First-principles data

| crystal | symmetry | system | functional | remark | result |
|---|---|---|---|---|---|
| Cs<sub>5</sub>HF<sub>4</sub> | I4/m | neutral cesium interstitial (Cs<sub>i</sub>), 30-atom supercell, elemental reference states | LDA | doubtful: it includes the strain energy of another functional's geometry | formation energy 2.78 eV |
| AgBi<sub>2</sub>F<sub>8</sub> (silver bismuth fluoride) | C2/m | - | r²SCAN | - | lowest optical phonon at the zone centre (negative if imaginary) 38.92 cm⁻¹ |
| Ba2AuO2Br | R-3m | - | DD-RSH-CAM | - | calculated widest gap near the Fermi level 5.037 eV; calculated gap between filled and empty levels 5.037 eV |
| Ti3V2N4 | C2/m | - | r²SCAN | - | formation energy -1.63 eV per atom |
| Co-Ni compound CoNi<sub>5</sub> | P2/m | - | r²SCAN | - | density of states within about 0.2 eV of the Fermi level 1.046 states/eV per atom; spin polarisation near the Fermi level -74.96 %; largest spin moment on one atom 1.919 μB |
| Mg-Cu compound MgCu<sub>5</sub> | P6/mmm | neutral copper vacancy defect (Vac<sub>Cu</sub>) (8-fold site), 36-site supercell, μ_Cu at the Cu-rich limit | HSE | doubtful: it includes the strain energy of another functional's geometry | formation energy 0.64 eV |
| Ca<sub>2</sub>TiRh<sub>4</sub>As<sub>3</sub> (calcium titanium rhodium arsenide) | P-4m2 | - | r²SCAN | - | density of states within about 0.4 eV of the Fermi level 0.570 states/eV per atom |
| Y-Rh-Pt compound Y<sub>4</sub>Rh<sub>3</sub>Pt | P4/mmm | - | r2SCAN+SOC | - | density of states within about 0.4 eV of the Fermi level 0.467 states/eV per atom |
| HfZrTa<sub>2</sub>Si<sub>2</sub> (hafnium zirconium tantalum silicide) | - | thin (100)-oriented layer, thickness ~8 Å, V replacing the outermost Ta atoms | HISS | - | work function 4.19 eV |
| Co2Pt2Ni4SiGe3 | I4mm | - | r²SCAN | - | formation energy -0.27 eV per atom |
| RuTlTeO6 | P312 | (11-20) surface, 5.3 Å film | HSE | - | largest spin moment on one atom 0.643 μB |
| Hf-Pd-In compound Hf<sub>6</sub>PdIn<sub>2</sub> | P-62m | neutral interstitial hydrogen atom (H<sub>i</sub>), 27-atom supercell, elemental reference states | PET-OMAD-S (machine-learned potential) | - | formation energy -0.88 eV |
| Ta-Rh compound TaRh<sub>7</sub> | Fm-3m | neutral interstitial oxygen atom (O<sub>i</sub>), 32-site supercell, μ_Rh at the Rh-rich limit | GGA-PBEsol | - | formation energy 0.56 eV |
| Nb-Co-Al compound NbCo<sub>2</sub>Al<sub>3</sub> | P4/mmm | substitutional zinc impurity at the aluminum site (Zn<sub>Al</sub>) (8-fold site), site fraction 1/12 | GGA-PBEsol | - | density of states within about 0.4 eV of the Fermi level 0.501 states/eV per atom |
| ordered Hf<sub>0.75</sub>Ti<sub>0.25</sub>Bi | Pmmn | neutral hafnium vacancy defect (Vac<sub>Hf</sub>) (next to 5 Bi, 3 Hf and 1 Ti), 32-atom supercell, elemental reference states | r2SCAN+D3(BJ) | - | formation energy 2.33 eV |
| Si<sub>2</sub>CN<sub>4</sub> | Aea2 | substitutional manganese impurity at the silicon site (Mn<sub>Si</sub>), dopant: Mn, 25% | SCAN | doubtful | calculated widest gap near the Fermi level 1.938 eV |